Calculated properties

[r2SCAN+rVV10] Au2S [Pn-3m]: mass density = 9.77 g/cm3, signed distance to the hull of all other phases (positive above) = 27 meV atom⁻¹, cohesive energy = 3.60 eV atom⁻¹ [lab value: density = 11 g/cm³ (cubic, 298 K)]
[r2SCAN] AsGe6HgSbSi [Imm2]: mass density = 5.79 g/cm3, signed distance to the hull of all other phases (positive above) = 82 meV atom⁻¹, cohesive energy = 3.32 eV atom⁻¹, density of states at the Fermi energy = 0.11 per eV per atom
[r2SCAN+rVV10] Sb4Sn [R-3m]: mass density = 6.98 g/cm3, signed distance to the hull of all other phases (positive above) = 39 meV atom⁻¹, cohesive energy = 2.90 eV atom⁻¹, density of states at the Fermi energy = 0.48 per eV per atom
[r2SCAN] As2Cs2CuRh2S2Zn [P-4m2]: mass density = 5.81 g/cm3, signed distance to the hull of all other phases (positive above) = 27 meV atom⁻¹, cohesive energy = 3.75 eV atom⁻¹, density of states at the Fermi energy = 0.13 per eV per atom
[r2SCAN+rVV10] MgAl2SiAs4 [I-4]: mass density = 3.67 g/cm3, signed distance to the hull of all other phases (positive above) = 34 meV atom⁻¹, cohesive energy = 3.77 eV atom⁻¹
[r2SCAN+U] Cs3MnO3 [P2_1/c]: mass density = 5.03 g/cm3, signed distance to the hull of all other phases (positive above) = -36 meV atom⁻¹
[r2SCAN+rVV10] CuHPSr [P4/nmm]: mass density = 4.61 g/cm3, signed distance to the hull of all other phases (positive above) = 55 meV atom⁻¹, cohesive energy = 3.66 eV atom⁻¹, density of states at the Fermi energy = 0.38 per eV per atom
[r2SCAN+rVV10] F8SSi [R3]: mass density = 2.47 g/cm3, signed distance to the hull of all other phases (positive above) = 66 meV atom⁻¹, cohesive energy = 4.01 eV atom⁻¹
[r2SCAN+rVV10] In4N3O [P-43m]: mass density = 6.78 g/cm3, signed distance to the hull of all other phases (positive above) = 107 meV atom⁻¹, cohesive energy = 3.88 eV atom⁻¹, density of states at the Fermi energy = 0.15 per eV per atom
[r2SCAN] Ca3InN [Pm-3m]: mass density = 3.46 g/cm3, signed distance to the hull of all other phases (positive above) = 52 meV atom⁻¹, cohesive energy = 3.46 eV atom⁻¹, density of states at the Fermi energy = 0.59 per eV per atom
[r2SCAN] Au3Ga [Cmce]: mass density = 15.98 g/cm3, signed distance to the hull of all other phases (positive above) = 54 meV atom⁻¹, cohesive energy = 3.34 eV atom⁻¹, density of states at the Fermi energy = 0.31 per eV per atom
[r2SCAN] CoCuSi4 [R-3m]: mass density = 4.87 g/cm3, signed distance to the hull of all other phases (positive above) = 110 meV atom⁻¹, cohesive energy = 4.65 eV atom⁻¹, density of states at the Fermi energy = 0.26 per eV per atom